Calculated properties

Crystal	Space group	System	Theory	Remark	Result
PtPdCu₆ intermetallic	P4/mmm	at the lattice parameters of PtNiCu₆	r2SCAN+rVV10	-	average DOS within approximately ±0.2 eV of the Fermi level 0.380 states/eV per atom
lutetium potassium oxide (LuKO₂)	R3̄m	-	DFT-PBEsol	-	cell volume per atom 17.6 Å^3/atom
Al₆MoWCo₄ intermetallic	I4/mmm	-	DFT-PBEsol	-	net magnetization 0.02 μB/atom
Ga3AlSb4	Amm2	-1.2% uniaxial strain along [001]	DFT-PBEsol	-	cell volume per atom 28.6 Å^3/atom
GeSn4C	Cm	at 1.5 GPa	DFT-PBEsol	-	cell volume per atom 24.8 Å^3/atom
Pd₇In intermetallic	I4/mmm	under uniaxial strain of +1% in the [100] direction	vdW-DF-C09	-	average DOS within approximately ±0.2 eV of the Fermi level 1.276 states/eV per atom
V3FeO6	R3	-	DFT-r2SCAN	doubtful: the result may have an error that comes from the set-up or the analysis	frequency of the highest optical mode at Γ in the computed cell 546.5 cm-1
N₂OScTa	Ima2	-	DFT-PBEsol	-	compression modulus 232 GPa
Cu2SiS3	Cmc21	+1% uniaxial strain along [100]	DFT-PBEsol	without LO-TO splitting	highest-frequency Γ mode without LO–TO splitting 538 cm-1
FePt₂Ni intermetallic	P4/mmm	+0.5% (001) biaxial strain	EAM (force field)	-	cell volume per atom 12.7 Å^3/atom
molybdenum vanadium sulfide (MoVS₄)	P2/m	-	vdW-DF-C09	-	average DOS within approximately ±0.2 eV of the Fermi level 0.538 states/eV per atom
GeNTi₂	R3̄m	-	HISS	without LO-TO splitting	highest-frequency Γ mode without LO–TO splitting 630 cm-1
magnesium copper silver antimonide (Mg₂CuAgSb₂)	P4̄m2	-	DFT-PBEsol	-	aggregate compressional wave velocity V_P 4.240 km s⁻¹; aggregate shear-wave velocity V_S 2.189 km s⁻¹; Debye temperature from elastic constants 264.3 K
YScAl₆ intermetallic	P6̄m2	-	DFT-HSE06	doubtful: it includes the strain energy of another functional's geometry	ΔE_f -0.46 eV per atom
mercury thallium fluoride (HgTl₂F₂)	I4/mmm	-	DFT-r2SCAN	-	a-axis length 4.205 Å; lattice constant c 14.13 Å; crystal density 8.602 g/cm3; mean nearest-neighbor separation 2.752 Å; mean separation ⟨d⟩ between fluorine and its 4 closest neighbors 2.525 Å
N₂O₈SnSr	C2/m	-	G0W0+BSE	-	electron–hole binding energy of the lowest direct excitonic state 0.962 eV; n_BSE(589 nm) 1.809